First-principles data

compound & space group & functional & result \\
\hline
ScAuP$_2$ & P4/nmm, no. 129 & r²SCAN & worst-axis ρ$_{0λ}$ 49.4 ×10⁻¹⁶ Ω m² \\
Sc$_8$PdAu$_2$ & C2/m, no. 12 & r²SCAN & worst-axis ρ$_{0λ}$ 104 ×10⁻¹⁶ Ω m² \\
BaAg$_6$Bi$_2$ & P4/mmm, no. 123 & r2SCAN+rVV10 & worst-axis ρ$_{0λ}$ 22.2 ×10⁻¹⁶ Ω m² \\
Au$_{14}$SnAs & Amm2, no. 38 & r²SCAN & worst-axis ρ$_{0λ}$ 19.4 ×10⁻¹⁶ Ω m² \\
SrAuGa$_6$ & P4/mmm, no. 123 & r²SCAN & worst-axis ρ$_{0λ}$ 30.4 ×10⁻¹⁶ Ω m² \\
La2IrPd3Sb4 & P-4m2 & r²SCAN & worst-axis ρ$_{0λ}$ 35.7 ×10⁻¹⁶ Ω m² \\
cherepanovite (rhodium monoarsenide) & - & r²SCAN & worst-axis ρ$_{0λ}$ 30.5 ×10⁻¹⁶ Ω m² \\
Mn$_2$Fe$_7$ & P$\bar{3}$m1, no. 164 & r²SCAN & worst-axis ρ$_{0λ}$ 10.8 ×10⁻¹⁶ Ω m²; transport spin polarization P$_t$ 74 % \\